{"compound": "anatase TiO2", "space_group": "I41/amd", "system": "N on O's site, net spin 1 μB at charge +2 and 0 μB at charge +1, in a metastable form at charge +2", "method": "HSE06 hybrid DFT", "remark": "one charge is never the lowest (negative U); the host also self-traps holes; from an extrapolated curve; such barriers missed their lab check, and real ones can be far lower", "classical hole capture barrier at charge +1 from the configuration coordinate diagram [eV]": 0.27}
{"compound": "α-Al2O3", "space_group": "R-3c", "system": "Sc on Al's site, net spin 1 μB at charge +1 and 0 μB at charge 0", "method": "HISS", "remark": "from an extrapolated curve; such barriers missed their lab check, and real ones can be far lower", "classical hole capture barrier at charge 0 from the configuration coordinate diagram [eV]": 0.20, "Marcus-theory energy barrier to hole capture, initial charge 0 [eV]": 0.20}
{"compound": "bixbyite In2O3", "space_group": "Ia-3", "system": "Mn on In's site, on the In site with 6 O neighbours at a mean 2.19 Å, net spin 3 μB at charge +1 and 4 μB at charge 0, in a metastable form at charge +1", "method": "HSE06 hybrid DFT", "remark": "such barriers missed their lab check, and real ones can be far lower", "classical thermal barrier for electron capture from the 1D configuration-coordinate model, starting charge state +1 [eV]": 0.02, "Marcus activation energy for electron capture by the defect in charge state +1 [eV]": 0.01}
{"compound": "beta-gallium sesquioxide", "system": "(N_O + Hᵢ) complex, on the O site with 3 Ga neighbours at a mean 1.91 Å, net spin 1 μB at charge +3 and 0 μB at charge +2, in a metastable form at charge +2", "method": "HSE06 hybrid DFT", "remark": "the pair isn't bound at some charges; such barriers missed their lab check, and real ones can be far lower", "classical thermal barrier for electron capture from the 1D configuration-coordinate model, starting charge state +3 [eV]": 0.16, "Marcus activation energy for electron capture by the defect in charge state +3 [eV]": 0.07}
{"compound": "diamond cubic Si", "space_group": "Fd-3m", "system": "Ge on Si's site next to In on Si's site, net spin 1 μB at charge 0 and 0 μB at charge -1", "method": "HISS", "remark": "from an extrapolated curve; such barriers missed their lab check, and real ones can be far lower", "classical thermal barrier for electron capture from the 1D configuration-coordinate model, starting charge state 0 [eV]": 1.06, "Marcus activation energy for electron capture by the defect in charge state 0 [eV]": 1.45, "classical hole capture barrier at charge -1 from the configuration coordinate diagram [eV]": 0.03, "Marcus-theory energy barrier to hole capture, initial charge -1 [eV]": 0.01}
{"compound": "wurtzite aluminium nitride", "system": "(Ti_Al + Hᵢ) complex, net spin 1 μB at charge +1 and 0 μB at charge 0, in a metastable form at charge 0", "method": "DD-r²SCAN", "remark": "one charge is never the lowest (negative U); a lower electronic state was found; such barriers missed their lab check, and real ones can be far lower", "classical thermal barrier for electron capture from the 1D configuration-coordinate model, starting charge state +1 [eV]": 0.05, "Marcus activation energy for electron capture by the defect in charge state +1 [eV]": 0.01}
{"compound": "m-hafnium(IV) oxide", "system": "Wᵢ, net spin 0 μB at charge +2 and 1 μB at charge +1", "method": "HISS", "remark": "such barriers missed their lab check, and real ones can be far lower", "classical thermal barrier for electron capture from the 1D configuration-coordinate model, starting charge state +2 [eV]": 0.12, "Marcus activation energy for electron capture by the defect in charge state +2 [eV]": 0.07}
{"compound": "4H-carborundum", "space_group": "P6₃mc", "system": "(S_C + Cᵢ) complex, on the hexagonal site of C, net spin 0 μB at charge 0 and 1 μB at charge -1", "method": "HISS", "remark": "it has rearranged away from the named sites; such barriers missed their lab check, and real ones can be far lower", "classical thermal barrier for electron capture from the 1D configuration-coordinate model, starting charge state 0 [eV]": 0.04}
{"compound": "hexagonal gallium mononitride", "system": "(Fe_Ga + Zn_Ga) complex, net spin 4 μB at charge 0 and 5 μB at charge -1, in a metastable form at charge 0", "method": "HSE06 hybrid DFT", "remark": "from an extrapolated curve; such barriers missed their lab check, and real ones can be far lower", "classical hole capture barrier at charge -1 from the configuration coordinate diagram [eV]": 0.08}
{"compound": "B4 zinc monoxide", "system": "(N_O + V_Zn) complex, net spin 2 μB at charge -1 and 1 μB at charge -2", "method": "r2SCAN meta-GGA", "remark": "one charge is never the lowest (negative U); from an extrapolated curve; such barriers missed their lab check, and real ones can be far lower", "classical hole capture barrier at charge -2 from the configuration coordinate diagram [eV]": 0.15}
{"compound": "monoclinic zirconium(IV) oxide", "space_group": "P2₁/c", "system": "C_O, on the O site with 3 Zr neighbours at a mean 2.09 Å, net spin 0 μB at charge +6 and 1 μB at charge +5", "method": "r2SCAN meta-GGA", "remark": "it has rearranged away from the named sites; one charge is never the lowest (negative U); an unsure charge correction; from an extrapolated curve; such barriers missed their lab check, and real ones can be far lower", "classical thermal barrier for electron capture from the 1D configuration-coordinate model, starting charge state +6 [eV]": 0.08, "Marcus activation energy for electron capture by the defect in charge state +6 [eV]": 0.01}
{"compound": "HfZrO4", "space_group": "Pc", "system": "Rh on Hf's site, net spin 0 μB at charge -1 and 1 μB at charge -2", "method": "HSE06 hybrid DFT", "remark": "the host also self-traps holes; such barriers missed their lab check, and real ones can be far lower", "classical hole capture barrier at charge -2 from the configuration coordinate diagram [eV]": 1.30, "Marcus-theory energy barrier to hole capture, initial charge -2 [eV]": 0.78}
{"compound": "α-quartz silicon(IV) oxide", "system": "(C_O + Cuᵢ) complex, net spin 1 μB at charge -2 and 0 μB at charge -3, in a metastable form at charge -3", "method": "r2SCAN meta-GGA", "remark": "one charge is never the lowest (negative U); an unsure charge correction; such barriers missed their lab check, and real ones can be far lower", "classical thermal barrier for electron capture from the 1D configuration-coordinate model, starting charge state -2 [eV]": 0.26, "Marcus activation energy for electron capture by the defect in charge state -2 [eV]": 0.23}
{"compound": "hexagonal lanthanum sesquioxide", "system": "Si_La, net spin 1 μB at charge 0 and 0 μB at charge -1, in a metastable form at charge 0", "method": "HSE06 hybrid DFT", "remark": "one charge is never the lowest (negative U); the host also self-traps holes; from an extrapolated curve; such barriers missed their lab check, and real ones can be far lower", "classical hole capture barrier at charge -1 from the configuration coordinate diagram [eV]": 1.06}
{"compound": "MgO", "space_group": "Fm-3m", "system": "interstitial O, net spin 1 μB at charge -1 and 0 μB at charge -2", "method": "HISS", "remark": "one charge is never the lowest (negative U); one vibration describes it poorly; from an extrapolated curve; such barriers missed their lab check, and real ones can be far lower", "classical hole capture barrier at charge -2 from the configuration coordinate diagram [eV]": 2.15}
{"compound": "tetragonal germanium(IV) oxide", "system": "vanadium incorporated on the Ge sublattice, net spin 1 μB at charge 0 and 2 μB at charge -1", "method": "r2SCAN meta-GGA", "remark": "such barriers missed their lab check, and real ones can be far lower", "classical thermal barrier for electron capture from the 1D configuration-coordinate model, starting charge state 0 [eV]": 0.07, "Marcus activation energy for electron capture by the defect in charge state 0 [eV]": 0.07, "classical hole capture barrier at charge -1 from the configuration coordinate diagram [eV]": 0.63, "Marcus-theory energy barrier to hole capture, initial charge -1 [eV]": 0.61}